Q: What does r2SCAN+SOC give for an Ag atom occupying a Ti lattice site (Ag_Ti) in monoclinic HfTiMoSi6 (hafnium titanium molybdenum silicide) (P2, monoclinic) (1 in 4) (remark: doubtful: it includes the strain energy of another functional's geometry)?
A: The substitutional energy is 4.06 eV.

Q: What does PBEsol give for Cd substituting for Al (site 1 of 3) in GaAl3Sb4 (Cc) (1 in 12)?
A: The substitutional energy is 0.70 eV.

Q: What does PBEsol give for As substituting for Nb in palmierite-type Ba3Nb2O8 (R-3m) (1 in 4) (remark: doubtful)?
A: The substitutional energy is 3.98 eV.

Task: estimate the r2SCAN+rVV10 result for Mn substituting for Ir in Mg4IrPtSn2 (P-6m2) (1 in 4) (remark: doubtful).
Answer: substitutional energy 2.30 eV

Task: estimate the r2SCAN result for a P atom occupying an O lattice site (P_O) (site 1 of 2) in orthorhombic RuC4O4 (Ibam, orthorhombic) (1 in 16) (remark: doubtful: it includes the strain energy of another functional's geometry).
Answer: substitutional energy 4.95 eV

Task: estimate the SCAN+rVV10 result for a F atom occupying an O lattice site (F_O) in tetragonal AgZn2AlO4 (silver zinc aluminum oxide) (I-42m, tetragonal) (1 in 20) (remark: doubtful: it includes the strain energy of another functional's geometry).
Answer: substitutional energy 0.02 eV

Task: estimate the r2SCAN result for N substituting for O in HfZr3O (R-3m) (1 in 7).
Answer: substitutional energy 1.85 eV

Q: What does HSE06 give for an O atom occupying a C lattice site (O_C) in trigonal Mo4TaCN4 (P3m1, trigonal) (1 in 4)?
A: The substitutional energy is 0.20 eV.

Task: estimate the PET-OMat-S (machine-learned potential) result for a Mg atom occupying an Al lattice site (Mg_Al) in tetragonal ZnAl2Se4 (zinc aluminum selenide) (I-42m, tetragonal) (1 in 10).
Answer: substitutional energy 0.18 eV

Q: What does r2SCAN give for a Pb atom occupying a Ti lattice site (Pb_Ti) (7-fold site) in tetragonal Ti5Se4 (titanium selenide) (I4/m, tetragonal) (1 in 15)?
A: The substitutional energy is 3.61 eV.

Task: estimate the MS1 result for an Al atom occupying a Ti lattice site (Al_Ti) in C15 Co2Ti (Fd-3m, cubic) (1 in 8) (remark: doubtful: it includes the strain energy of another functional's geometry).
Answer: substitutional energy 0.17 eV

Task: estimate the r2SCAN+D3(BJ) result for a Br atom occupying a S lattice site (Br_S) (site 3 of 8) in trigonal NbSn3S8 (niobium tin sulfide) (P3m1, trigonal) (1 in 24) (remark: doubtful: the cells may differ in a second way, such as a distortion that only some of them made, so their differences needn't come from the stated change).
Answer: substitutional energy 0.32 eV

Q: What does PBEsol give for Br substituting for Sb in AlSb (F-43m) (1 in 16) (remark: doubtful)?
A: The substitutional energy is 1.44 eV.

Task: estimate the SCAN+rVV10 result for a S atom occupying an O lattice site (S_O) (site 2 of 3) in orthorhombic BaSiO3 (1 in 24) (remark: doubtful: it includes the strain energy of another functional's geometry).
Answer: substitutional energy 3.11 eV

Q: What does PBEsol give for a S atom occupying an As lattice site (S_As) in rock-salt InAs (1 in 16)?
A: The substitutional energy is -1.24 eV.

Task: estimate the r2SCAN result for an In atom occupying a Mg lattice site (In_Mg) (12-fold site) in hexagonal Mg2Rh intermetallic (P-62m, hexagonal) (1 in 18).
Answer: substitutional energy -0.18 eV

Q: What does HSE06 give for a Te atom occupying a B lattice site (Te_B) in tetragonal Ta3B2 (tantalum boride) (P4/mbm, tetragonal) (1 in 12) (remark: doubtful: it includes the strain energy of another functional's geometry)?
A: The substitutional energy is 4.81 eV.

Task: estimate the r2SCAN+D3(BJ) result for a Hf atom occupying a Zr lattice site (Hf_Zr) (site 1 of 3) in monoclinic Zr5P2Se4 (C2/m, monoclinic) (1 in 15).
Answer: substitutional energy 0.58 eV

Q: What does r2SCAN give for As substituting for S (next to 3 Cr and 1 Ni) in Cr4NiGaS8 (I-4m2) (1 in 16) (remark: doubtful: it includes the strain energy of another functional's geometry)?
A: The substitutional energy is 1.61 eV.

Q: What does LDA give for a Zn atom occupying an Al lattice site (Zn_Al) in trigonal In2GaAlAs4 (indium gallium aluminum arsenide) (P3m1, trigonal) (1 in 4) (remark: doubtful: it includes the strain energy of another functional's geometry)?
A: The substitutional energy is 0.94 eV.

Task: estimate the optB88-vdW result for a Bi atom occupying a Sn lattice site (Bi_Sn) in hexagonal TaSnSe2 (tantalum tin selenide) (P-6m2, hexagonal) (1 in 9) (remark: doubtful: it includes the strain energy of another functional's geometry).
Answer: substitutional energy -0.02 eV

Task: estimate the r2SCAN+D3(BJ) result for a Sc atom occupying a vanadium lattice site (Sc_V) in 2H-VS2 (1 in 8).
Answer: substitutional energy 0.00 eV

Q: What does optB86b-vdW give for a Ta atom occupying a Ca lattice site (Ta_Ca) in rhombohedral Ca2RhAl3 intermetallic (R-3m, rhombohedral) (1 in 8) (remark: doubtful: it includes the strain energy of another functional's geometry)?
A: The substitutional energy is 1.38 eV.

Q: What does MS2 give for a Bi atom occupying a Mg lattice site (Bi_Mg) (site 2 of 3) in monoclinic Cd3Mg3SSe5 (Cm, monoclinic) (1 in 9) (remark: doubtful: it includes the strain energy of another functional's geometry)?
A: The substitutional energy is 3.82 eV.

Q: What does MACE-MPA-0 (machine-learned potential) give for a Ni atom occupying a Cu lattice site (Ni_Cu) in tetragonal HfPt6Cu intermetallic (P4/mmm, tetragonal) (1 in 4)?
A: The substitutional energy is 0.29 eV.

Q: What does HSE06 give for S substituting for Cl in LuH2O2Cl (Pnma) (1 in 8)?
A: The substitutional energy is 2.89 eV.

Q: What does r2SCAN give for a Sr atom occupying a U lattice site (Sr_U) in hexagonal UReB3 (uranium rhenium boride) (P63/mmc, hexagonal) (1 in 6)?
A: The substitutional energy is 3.35 eV.

Task: estimate the BEEF-vdW result for a Sr atom occupying an Y lattice site (Sr_Y) in monoclinic Ru2YCP (C2/c, monoclinic) (1 in 6) (remark: doubtful: it includes the strain energy of another functional's geometry).
Answer: substitutional energy 1.44 eV

Task: estimate the r2SCAN+D3(BJ) result for a Si atom occupying an As lattice site (Si_As) (site 3 of 3) in monoclinic ScAs3S6 (P21/m, monoclinic) (1 in 12).
Answer: substitutional energy -0.20 eV

Q: What does SevenNet-0 (machine-learned potential) give for a Zn atom occupying an Al lattice site (Zn_Al) in tetragonal Co3PtAl4 intermetallic (P4/mmm, tetragonal) (1 in 16)?
A: The substitutional energy is 1.13 eV.

Q: What does PBEsol give for a Sn atom occupying a Si lattice site (Sn_Si) in orthorhombic HgCu2SiSe4 (Pmn21, orthorhombic) (1 in 4)?
A: The substitutional energy is 0.34 eV.

Q: What does r2SCAN give for a Hf atom occupying a Zr lattice site (Hf_Zr) in orthorhombic Cs2Cu2ZrTe4 (cesium copper zirconium telluride) (C222, orthorhombic) (1 in 4)?
A: The substitutional energy is 0.24 eV.